Computed values

| Formula | System | Theory | Remark | Enthalpy at 298 K relative to the separated reactants [kJ/mol] |
|---|---|---|---|---|
| entrance-channel complex of the gas-phase NiCl2 + H2O2 → Ni(OOH)Cl + HCl protolysis | total spin 1 | r²SCAN-D4//ωB97X-D3(BJ) | not checked against measurements | -80.0 |
| reactant complex of the gas-phase oxidative addition Rh(Me-amd)(CO)2 + HI → RhH(Me-amd)I(CO)2 | singlet; Me-amd: N,N'-dimethylacetamidinate | r²SCAN-D4//ωB97X-D3(BJ) | not checked against measurements | -51.5 |
| reactant complex of the gas-phase oxidative addition Ir(Me-amd)(CO)2 + CH3CH2I → Ir(Me-amd)(C2H5)I(CO)2 | singlet; Me-amd: N,N'-dimethylacetamidinate | PW6B95-D3(BJ)//ωB97X-D3(BJ) | not checked against measurements | -28.9 |
| the reactant complex of the gas-phase oxidative addition Cu(hfac) + CH3OH → CuH(CH3O)(hfac) | singlet; hfac: hexafluoroacetylacetonate | ωB97M-V//ωB97X-D3(BJ) | not checked against measurements | -88.3 |
| entrance-channel complex of the gas-phase MoO2Cl2 + CH3SH → MoO2(CH3S)Cl + HCl protolysis | singlet state | PW6B95-D3(BJ)//ωB97X-D3(BJ) | not checked against measurements | -32.9 |
| reactant-complex minimum on the gas-phase potential energy surface for the protolysis IrCl3 + CH3CH(CH3)OH → Ir(CH3CH(CH3)O)Cl2 + HCl | total spin 1 | PBE0-D3(BJ)//ωB97X-D3(BJ) | not checked against measurements; strong spin-orbit coupling is left out | -130.7 |
| reactant complex of the gas-phase abstraction Ti(CH3CH(CH3)O)4 + H → Ti(CH3CH(CH2)O)(CH3CH(CH3)O)3 + H2 | doublet spin state | r²SCAN-D4//ωB97X-D3(BJ) | not checked against measurements | -3.7 |
| reactant complex of the gas-phase abstraction Cu(iPr-amd) + Cl → Cu(CH3CH(CH3)NC(CH2)NCH(CH3)CH3) + HCl | doublet; iPr-amd: N,N'-diisopropylacetamidinate | PBE0-D3(BJ)//ωB97X-D3(BJ) | not checked against measurements | -341.8 |
| post-reaction complex of the gas-phase protolysis AlHF2 + H2 → AlH2F + HF | singlet state | ωB97M-V//ωB97X-D3(BJ) | not checked against measurements | 122.8 |
| entrance complex for the Ti(CH2)Cl3 + OH abstraction channel of the gas-phase O + Ti(CH3)Cl3 reaction | total spin 1 | ωB97M-V//ωB97X-D3(BJ) | not checked against measurements | -120.0 |
| entrance-channel complex of the gas-phase Si(CH3)3(OCH3) + SiCl(OSiH3)3 → SiCl(CH3)3 + Si(OCH3)(OSiH3)3 reaction | singlet; second reactant: a molecular model of a chloride; surface modeled: silica | PBE0-D3(BJ)//ωB97X-D3(BJ) | not checked against measurements | -29.5 |
| reactant complex (RC) for the ligand-exchange reaction MoH2(O)Cl2 + BH3 → MoH3(O)Cl + BH2Cl in the gas phase | singlet state | PW6B95-D3(BJ)//ωB97X-D3(BJ) | not checked against measurements | -72.5 |
| product complex of the gas-phase protolysis Sc(Me-amd)3 + CH3OH → Sc(Me-amd)2(CH3O) + HMe-amd | singlet; HMe-amd: N,N'-dimethylacetamidine, Me-amd: N,N'-dimethylacetamidinate | r²SCAN-D4//ωB97X-D3(BJ) | not checked against measurements | -92.9 |
| the reactant complex of the gas-phase protolysis MoO2F2 + CH3CH(CH3)OH → MoO2(CH3CH(CH3)O)F + HF | singlet | ωB97M-V//ωB97X-D3(BJ) | not checked against measurements | -67.0 |
| reactant complex for gas-phase oxidative addition of SiH2Cl2 to Mo(C6H6)(CO)2 to give Mo(SiH2Cl)(C6H6)Cl(CO)2 | singlet state | PW6B95-D3(BJ)//ωB97X-D3(BJ) | not checked against measurements | -164.4 |
| the reactant complex of the gas-phase protolysis Nb(CH3O)5 + N2H4 → Nb(NH2NH)(CH3O)4 + CH3OH | singlet | ωB97M-V//ωB97X-D3(BJ) | not checked against measurements | -73.1 |
| entrance-channel complex of the gas-phase WO(OH)3Cl + H2O → WO(OH)4 + HCl protolysis | singlet state | ωB97M-V//ωB97X-D3(BJ) | not checked against measurements | -55.4 |
| precursor complex for the gas-phase YCl3 + SiF2 → Y(SiClF2)Cl2 insertion | singlet state | PW6B95-D3(BJ)//ωB97X-D3(BJ) | not checked against measurements | -112.6 |
| the product complex of the gas-phase ligand exchange TaH2(CH3)Cl2 + BH3 → TaH3Cl2 + BH2CH3 | singlet | ωB97M-V//ωB97X-D3(BJ) | not checked against measurements | -198.7 |
| reactant complex for gas-phase oxidative addition of HI to NiCl2 to give NiHCl2I | total spin 1 | r²SCAN-D4//ωB97X-D3(BJ) | not checked against measurements | -44.2 |
| the product complex of the gas-phase ligand exchange Cu(dmap)2 + Al(CH3)3 → Cu(dmap)(CH3) + Al(dmap)(CH3)2 | doublet; dmap: 1-dimethylamino-2-propoxide | PBE0-D3(BJ)//ωB97X-D3(BJ) | not checked against measurements | -223.8 |
| entrance-channel complex of the gas-phase Ru(OH)Cl(CO)3 + H2O → Ru(OH)2(CO)3 + HCl protolysis | singlet state | r²SCAN-D4//ωB97X-D3(BJ) | not checked against measurements | -93.3 |
| intermediate of the gas-phase silylation Rh(acac)(cod) + SiHCl3 → Rh(SiCl3)(cod) + Hacac | singlet, whose only reacting bonds are the old Rh-O and the new Rh-Si; Hacac: acetylacetone (enol), acac: acetylacetonate, cod: 1,5-cyclooctadiene | PW6B95-D3(BJ)//ωB97X-D3(BJ) | not checked against measurements | -7.8 |
| product complex of the gas-phase ligand exchange V(N(CH3)2)4 + AlCl3 → V(N(CH3)2)3Cl + Al(N(CH3)2)Cl2 | doublet spin state | r²SCAN-D4//ωB97X-D3(BJ) | not checked against measurements | -175.8 |
| reactant complex (RC) for the ligand-exchange reaction SnH2(CH3)2 + AlH3 → SnH3(CH3) + AlH2(CH3) in the gas phase | singlet state | PW6B95-D3(BJ)//ωB97X-D3(BJ) | not checked against measurements | -47.3 |
| the reactant complex of the gas-phase abstraction Ru(EtCp)2 + F → Ru(cyclo[C(CHCH3)CHCHCHCH])(EtCp) + HF | doublet | PBE0-D3(BJ)//ωB97X-D3(BJ) | not checked against measurements | -165.3 |
| reactant complex of the gas-phase ligand exchange Ir(Me-amd)(CO)2 + SiH2Cl2 → IrCl(CO)2 + SiH2ClN(C(CH3)(NCH3))(CH3) | singlet; Me-amd: N,N'-dimethylacetamidinate | PBE0-D3(BJ)//ωB97X-D3(BJ) | not checked against measurements | -24.5 |
| reactant complex of the gas-phase abstraction Ti(N(CH3)2)3Cp + CH3 → Ti(CH3NCH2)(N(CH3)2)2Cp + CH4 | doublet spin state | PW6B95-D3(BJ)//ωB97X-D3(BJ) | not checked against measurements | -10.5 |
| the reactant complex of the gas-phase protolysis TiCpCl3 + N2H4 → Ti(NH2NH)CpCl2 + HCl | singlet | PW6B95-D3(BJ)//ωB97X-D3(BJ) | not checked against measurements | -53.0 |
| reactant complex (RC) for the ligand-exchange reaction In(CH3)2F + Al(CH3)3 → In(CH3)3 + Al(CH3)2F in the gas phase | singlet state | r²SCAN-D4//ωB97X-D3(BJ) | not checked against measurements | -44.5 |
| post-reaction complex of the gas-phase protolysis InF3 + PH3 → In(PH2)F2 + HF | singlet state | PW6B95-D3(BJ)//ωB97X-D3(BJ) | not checked against measurements | -92.7 |
| an intermediate of the gas-phase protolysis Rh(CH2CHCH2)(CO)2 + PH3 → Rh(PH2)(CO)2 + CH3CHCH2 | singlet, whose only reacting bonds are the old Rh-C and the new Rh-P | PBE0-D3(BJ)//ωB97X-D3(BJ) | not checked against measurements | 23.1 |